DFT results

Compound; Space group; Functional; Result
Tl2CuSe2O6; C2/m; r2SCAN+U+rVV10; "principal EFG component Vzz at the Se site -35.0 ×10²¹ V/m²; η of the EFG at Se 0.07"
Al3NiSc3Ge2; P-62m; r2SCAN; "principal EFG component Vzz at the Sc site 0.20 ×10²¹ V/m²; η of the EFG at Sc 0.08; magnitude of CQ(Sc) 1.05 MHz; highest Sc NQR frequency 0.224 MHz; principal EFG component Vzz at the Ni site 0.62 ×10²¹ V/m²; η of the EFG at Ni 0.00"
InRh5YAs2; P4/mmm; r2SCAN; "principal EFG component Vzz at the Y site -7.63 ×10²¹ V/m²; η of the EFG at Y 0.00; principal EFG component Vzz at the In site -0.05 ×10²¹ V/m²; η of the EFG at In 0.00; magnitude of CQ(In) 0.949 MHz; highest In NQR frequency 0.158 MHz"
CsRbPo5; Cm; r2SCAN+rVV10; "principal EFG component Vzz at the Cs site -3.38 ×10²¹ V/m²; η of the EFG at Cs 0.23; magnitude of CQ(Cs) 0.281 MHz; highest Cs NQR frequency 0.060 MHz; principal EFG component Vzz at the Rb site -1.53 ×10²¹ V/m²; η of the EFG at Rb 0.28"
LaGdCu2O4; P-3m1; r2SCAN; "principal EFG component Vzz at the La site 20.2 ×10²¹ V/m²; η of the EFG at La 0.00; magnitude of CQ(La) 101 MHz; highest La NQR frequency 21.6 MHz; principal EFG component Vzz at the Gd site 29.0 ×10²¹ V/m²; η of the EFG at Gd 0.00"
Cu3Mg2Ge; R-3m; r2SCAN; "principal EFG component Vzz at the Mg site -0.93 ×10²¹ V/m²; η of the EFG at Mg 0.00; magnitude of CQ(Mg) 4.49 MHz; highest Mg NQR frequency 1.35 MHz; principal EFG component Vzz at the Cu site -3.76 ×10²¹ V/m²; η of the EFG at Cu 0.67"
Sn4SrSe6; P1; r2SCAN+rVV10; "principal EFG component Vzz at the Sr site 5.12 ×10²¹ V/m²; η of the EFG at Sr 0.20; magnitude of CQ(Sr) 37.8 MHz; highest Sr NQR frequency 6.28 MHz"
AgYOSe; P4/nmm; r2SCAN; "principal EFG component Vzz at the Ag site -1.86 ×10²¹ V/m²; η of the EFG at Ag 0.00; principal EFG component Vzz at the Y site 8.75 ×10²¹ V/m²; η of the EFG at Y 0.00; principal EFG component Vzz at the O site 0.41 ×10²¹ V/m²; η of the EFG at O 0.00"
TiTa5; P21/m; r2SCAN; "principal EFG component Vzz at the Ti site -0.48 ×10²¹ V/m²; η of the EFG at Ti 0.33; magnitude of CQ(Ti) 2.87 MHz; highest Ti NQR frequency 0.609 MHz"
Sr8As5Br; I-4; r2SCAN+rVV10; "principal EFG component Vzz at the Br site 0.88 ×10²¹ V/m²; η of the EFG at Br 0.00; magnitude of CQ(Br) 6.59 MHz; highest Br NQR frequency 3.30 MHz"
Al7Mn5Sc6; P63/mcm; r2SCAN; "principal EFG component Vzz at the Sc site 1.14 ×10²¹ V/m²; η of the EFG at Sc 0.08; magnitude of CQ(Sc) 6.09 MHz; highest Sc NQR frequency 1.30 MHz"
PbMn2SnO8; Cmmm; r2SCAN+U; "principal EFG component Vzz at the Sn site 6.86 ×10²¹ V/m²; η of the EFG at Sn 0.13"
C40 VSi2; P6422; r2SCAN; "principal EFG component Vzz at the V site -2.54 ×10²¹ V/m²; η of the EFG at V 0.16; magnitude of CQ(V) 3.19 MHz; highest V NQR frequency 0.682 MHz; principal EFG component Vzz at the Si site -1.93 ×10²¹ V/m²; η of the EFG at Si 0.32"
Bi2Sn3PdSr3; P-62m; r2SCAN+rVV10; "principal EFG component Vzz at the Bi site -74.6 ×10²¹ V/m²; η of the EFG at Bi 0.00; magnitude of CQ(Bi) 761 MHz; highest Bi NQR frequency 127 MHz"
CoLi6Br6Cl2; R-3m; r2SCAN+U; "principal EFG component Vzz at the Co site 8.21 ×10²¹ V/m²; η of the EFG at Co 0.00; magnitude of CQ(Co) 83.3 MHz; highest Co NQR frequency 17.9 MHz; principal EFG component Vzz at the Br site 6.83 ×10²¹ V/m²; η of the EFG at Br 0.13"
Ba6As2IBr3; C2/m; r2SCAN+rVV10; "principal EFG component Vzz at the As site 1.98 ×10²¹ V/m²; η of the EFG at As 0.88; magnitude of CQ(As) 14.9 MHz; highest As NQR frequency 8.38 MHz; principal EFG component Vzz at the I site 2.73 ×10²¹ V/m²; η of the EFG at I 0.54"
Zr6O; P-31c; r2SCAN; "principal EFG component Vzz at the Zr site -5.06 ×10²¹ V/m²; η of the EFG at Zr 0.79; magnitude of CQ(Zr) 21.5 MHz; highest Zr NQR frequency 5.90 MHz; principal EFG component Vzz at the O site -0.22 ×10²¹ V/m²; η of the EFG at O 0.00"
PuMgI6; P-31m; r2SCAN+rVV10; "principal EFG component Vzz at the Mg site -0.33 ×10²¹ V/m²; η of the EFG at Mg 0.00; magnitude of CQ(Mg) 1.61 MHz; highest Mg NQR frequency 0.484 MHz; principal EFG component Vzz at the I site -21.9 ×10²¹ V/m²; η of the EFG at I 0.83"
Sn2CuSeS3; R-3m; r2SCAN; "principal EFG component Vzz at the Cu site 2.57 ×10²¹ V/m²; η of the EFG at Cu 0.00; magnitude of CQ(Cu) 13.7 MHz; highest Cu NQR frequency 6.84 MHz; principal EFG component Vzz at the Se site 3.52 ×10²¹ V/m²; η of the EFG at Se 0.00"
InTlGeF6; P3m1; r2SCAN; "principal EFG component Vzz at the Ge site 0.92 ×10²¹ V/m²; η of the EFG at Ge 0.00; magnitude of CQ(Ge) 4.38 MHz; highest Ge NQR frequency 0.730 MHz"
Zn2Cu3Ca4As5; P63/mmc; r2SCAN; "principal EFG component Vzz at the Zn site 0.93 ×10²¹ V/m²; η of the EFG at Zn 0.00; magnitude of CQ(Zn) 2.73 MHz; highest Zn NQR frequency 0.819 MHz"
Mg5CdO6; C2/m; r2SCAN; "principal EFG component Vzz at the Cd site 2.05 ×10²¹ V/m²; η of the EFG at Cd 0.56"
KHgSbS3; C2/c; r2SCAN+rVV10; "principal EFG component Vzz at the K site 1.47 ×10²¹ V/m²; η of the EFG at K 0.50; magnitude of CQ(K) 2.15 MHz; highest K NQR frequency 1.12 MHz; principal EFG component Vzz at the Sb site -30.7 ×10²¹ V/m²; η of the EFG at Sb 0.08"
cubic perovskite CaCsBr3; Pm-3m; r2SCAN+rVV10; "principal EFG component Vzz at the Cs site 0.00 ×10²¹ V/m²; principal EFG component Vzz at the Ca site 0.00 ×10²¹ V/m²; principal EFG component Vzz at the Br site 7.47 ×10²¹ V/m²; η of the EFG at Br 0.00; magnitude of CQ(Br) 55.7 MHz; highest Br NQR frequency 27.9 MHz"